DFT results

When the reaction O-[C3H9Si]* + RuCp2 → O-Ru(C5H5)* + [C3H9Si]C5H5 (RuCp2 = bis(cyclopentadienyl)ruthenium) at a full inhibitor layer of (dimethylamino)trimethylsilane (bound by SiMe3(NMe2) + H* → SiC3H9* + C2H7N; 0.7 per nm²) on methylated amorphous SiO2 (a model of SiOCH), with 2.8 Si-CH3 and 1.4 OH per nm² (1.45 nm² cell) is calculated with r2SCAN+rVV10 (remark: not checked against measurements; one patch of a glass that a learned potential made; the slab may have a lower form), the reaction energy before product desorption, relative to the separated reactants is 2.51 eV and the ΔE$_{rxn}$ (separated reactants → separated products) is 3.48 eV.
We ran rev-vdW-DF2//r2SCAN+rVV10 on the reaction GeH3CH3(g) → GeH2CH3* + H* (dissociative adsorption) at two bonded surface atoms (bare Si and bare Si) on H-terminated Si(110) except at the reaction site (cell cross-section 1.25 nm² parallel to the surface) (remark: r2SCAN+rVV10 missed its lab check on barriers) and found that its surface reaction barrier from the adsorbed reactant, E$_{act}$ is 0.44 eV, its TS energy vs. separated reactants is -0.08 eV, its activation energy of the reverse reaction is 2.15 eV and its overall energy barrier (largest rise from any state to a later one) is 0.44 eV.
When wurtzite Ga$_{0.75}$Sc$_{0.25}$N containing 12.5 at.% lanthanum relative to total cations (stress-free, Ga$_{30}$Sc$_{12}$La$_6$N$_{48}$ SQS supercell, one configuration) is calculated with DFT-LDA (remark: not checked against measurements), the cell length a is 3.350 Å and the c-axis lattice parameter is 5.208 Å.
When tetragonal (P42/nmc) ZrO$_2$ co-doped with Y on 6.25% and Ti on 3.12% of the cation sites, with compensating vacancies on 1.56% of the O sites (stress-free, Zr$_{29}$Y$_2$TiO$_{63}$ SQS supercell, one configuration) is calculated with r2SCAN+rVV10, the cell volume per cation is 33.61 Å3.
When Mn migration by the interstitial mechanism in monoclinic ZrO2 (P21/c) (path: the lowest for long-range travel along one line, charge +3) is calculated with GGA-PBEsol (remark: a rival form or path lies close; not checked against measurements), the migration volume (positive if pressure raises the barrier) is 6.3 Å3.
When an O vacancy (charge +1; the missing O was bonded to 1 In and 2 Ga; nearest metals Ga at 1.9 Å, In at 2.6 Å, Ga at 2.8 Å, In at 3.2 Å and Ga at 3.5 Å) in amorphous In-Ga-Zn oxide (In:Ga:Zn = 2:3:1) is calculated with r²SCAN (remark: not checked against measurements; a learned potential made the glass; it may ionize in a larger cell; this form is never the stable one in HSE06), the rms EPR linewidth ΔB$_{rms}$ (whole pattern, In, Ga and H hyperfine structure) is 91.8 mT, the overall ESR hyperfine broadening from In, Ga and H nuclei (standard deviation σ, single dominant nucleus excluded) is 50.0 mT and the spin participation ratio (as a fraction of a cell of about 170 atoms) is 0.053.
When lanthanum disilicide (I4$_1$/amd) (Si excess of 0.2 at.%) is calculated with r2SCAN + dilute-defect thermodynamics (remark: this method missed its lab check on diffusion in compounds; a lower path may exist), the Q$_{eff}$ (La vacancy, ∥ c, 300 °C), formation plus migration is 3.32 eV, the Q$_{2V}$,eff (∥ c, 300 °C), E$_f$,2V + E$_m$,2V is 2.97 eV, the apparent activation energy for diffusion parallel to c by the La interstitial mechanism at 300 °C, formation and migration energies combined is 9.17 eV and the apparent activation energy for diffusion parallel to c by the Si interstitial mechanism at 300 °C, formation and migration energies combined is 2.92 eV.
When the band of the antisymmetric Hf-F stretch of F bonded to three Hf (mixed with the Hf-F stretch of F bonded to two Hf; 3 modes per cell) on fluorinated monoclinic HfO2(-111), with 18.3 F per nm² (cell covering 1.3 square nanometres) is calculated with GGA-PBEsol, the mean bond length ⟨r⟩ of the stretching bonds is 2.178 Å.
We ran GGA-PBEsol on (Ca, Si)-codoped w-Al$_{0.67}$Sc$_{0.33}$N with Ca on 4.17% and Si on 4.17% of cation sites (zero stress, single Al$_{28}$Sc$_{16}$Si$_2$Ca$_2$N$_{48}$ SQS, homogeneous polarization switching via the nonpolar h-BN-like phase) (remark: not checked against measurements) and found that its switching barrier E$_b$ is 66.1 meV per formula unit, its total energy change on polarization reversal with the dopant configuration frozen is 8.0 meV per formula unit and its half the switched polarization along c is 109.4 μC/cm².
We ran RPBE ΔSCF on r2SCAN+rVV10 geometries on a surface Ru atom (bonded to 2 H and 9 Ru, and to Br of the adsorbate; level with the adsorbate-free surface's top heavy atom; one of 3 alike) beside reacted Br2 (split into 2 × Br (on Ru)) on Ru(0001) with one fcc-bound H atom per top-layer Ru atom (0.99 nm⁻² coverage) (remark: other products may be lower) and found that its Ru 3d5/2 BE (vs. E$_F$, one-point calibration to experiment) is 279.86 eV and its Ru 3d5/2 binding energy shift relative to the substrate peak is -0.13 eV.
When Nb/N co-substituted tetragonal HfO$_2$ of space group P42/nmc, with Nb on 6.25% of cation sites and N on 3.12% of anion sites (stress-free, Hf$_{30}$Nb$_2$O$_{62}$N$_2$ SQS supercell, one configuration) is calculated with HSE (remark: the same calculation in r2SCAN+rVV10 missed its lab check; the tetragonal cell is distorted, and is tetragonal only on average; the cell is held, and may deform if free; functionals disagree widely), the mean static dielectric constant at fixed strain is 28.6, the lowest eigenvalue of the clamped static dielectric tensor is 17.4, the intermediate principal component of the static permittivity tensor (clamped) is 26.6 and the highest principal component of the static clamped-strain permittivity is 41.8.
We ran rev-vdW-DF2 on the transfer of one chlorine atom from ScCl$_3$* to the surface, leaving ScCl$_2$*, on Al/Sc-terminated Al$_3$Sc(111) with Sc preadsorbed at an areal density of 10.3 nm⁻² (1.16 nm² of surface per periodic cell) (remark: this method missed its lab check on clean surfaces' barriers; it may split as it lands) and found that its E$_{TS}$ − E$_{IS}$, with the adsorbed reactant as initial state is 0.39 eV.